{"compound": "amorphous HfO2 with 6.7 OH per nm²", "system": "C atom (in C2F3O2; bonded to 3 F and C) of reacted CF3COOH (split into C2F3O2 (on Hf) and H (on O)), coverage 0.84 per nm²", "method": "r²SCAN+rVV10", "remark": "one small patch, and a learned potential made the glass; other products may be lower", "minimum C–F bond length [Å]": 1.34, "length of the longest carbon–fluorine bond [Å]": 1.35, "d_C-C [Å]": 1.54, "vertical offset Δz from the highest non-H atom of the pre-adsorption surface [Å]": 0.9}